- BaGaAlSe₄ (P4/nbm), (001) in-plane biaxial strain of +0.75%: r²SCANh theoretical direct band gap 3.241 eV
- NaLi₂AcP₂ (P3̄m1): DFT (PBEsol) theoretical bandgap 0.8 eV
- BaAg2SnS4 (I222): PBEsol+D3(BJ) (remark: doubtful: it includes the strain energy of another functional's geometry) heat of formation -0.8 eV per atom
- ScRhNiZn (F-43m): LAK (remark: doubtful: the average over energy may be far from the value at the Fermi level itself, and can even change the other way) average DOS within approximately ±0.2 eV of the Fermi level 0.512 states/eV per atom
- NiAgIn4 (P4/mmm): DFT (PBEsol) lowest optical phonon frequency at Γ (imaginary shown as negative) 73.29 1/cm
- CrHfAs2 (P-3m1), +2% biaxial strain in the (0001) plane, other dimensions held: SCAN average DOS within approximately ±0.4 eV of the Fermi level 0.447 states/eV per atom, largest on-site spin moment 3.325 μB
- In₂Ga₂S₃Se (Cm), (100) in-plane biaxial strain of +3%: r²SCAN+D3(BJ) maximum first-shell Ga–neighbour separation r_max 2.620 Å, strain perpendicular to the (100) plane -2.000 %
- HgZn₃Se₃Te (P3m1): DFT (r2SCAN) lowest optical phonon frequency at Γ (imaginary shown as negative) 19.91 1/cm
- HfCuSn (P4/nmm): hybrid DFT (HSE06) elastic stiffness coefficient c33 159.9 GPa, elastic stiffness coefficient c44 50.03 GPa, Poisson's ratio (Hill) 0.312, polycrystalline P-wave velocity 4.204 km/s, shear sound speed (polycrystalline) 2.197 km/s, Debye temperature (elastic) 275.2 K
- ordered SnSe₀.₅Te₀.₅ (P4/nmm): PET-OMat-S (machine-learned potential) heat of formation -0.4 eV per atom
- Au₂AgCu (Immm): DFT (PBEsol) K_0 158 GPa
- Sr₂ZnIn₃ (Cm): DFT (r2SCAN) average DOS within approximately ±0.2 eV of the Fermi level 0.322 states/eV per atom, isotropically averaged Drude plasma energy 3.303 eV, orientation-averaged ρλ product 28.46 10⁻¹⁶ Ω m²
- PtSi₃C₃Sn (Pm): DFT-LDA average DOS within approximately ±0.2 eV of the Fermi level 0.206 states/eV per atom
- Mg₂TaN₃ (Cmc2₁): PET-OMAD-S (machine-learned potential) (remark: without LO-TO splitting) ω_max(Γ) 847 1/cm
- ZrIrCu (Cmcm), at p = 15 GPa: hybrid DFT (HSE06) cell volume per atom 15 Å³ per atom
- Zr4PdPt3Ge4 (P-43m): hybrid DFT (HSE06) cell volume per atom 19 Å³ per atom